First-principles data

With r2SCAN meta-GGA, we obtain for Ru2HfAl (space group Fm-3m, no. 225) a density of states at the Fermi level with spin-orbit coupling of 0.89 per eV per atom and a SOC-corrected cohesive energy of 6.25 eV atom⁻¹.

With r2SCAN meta-GGA, we obtain for CaAu2Sn (space group Fm-3m, no. 225) a bulk modulus B0 of 73 GPa.

With r2SCAN meta-GGA, we obtain for LaTiMnGe2 (space group I-4m2, no. 119) a ΔHf of -0.71 eV atom⁻¹.

Calculations on Ac3Al2RhO9 (space group P-3m1) with r2SCAN meta-GGA yield a distance to the convex hull of 3 meV/atom, a cohesive energy of 6.43 eV atom⁻¹, a density of 9.12 g/cc and a heat of formation with spin-orbit effects included of -3.176 eV atom⁻¹.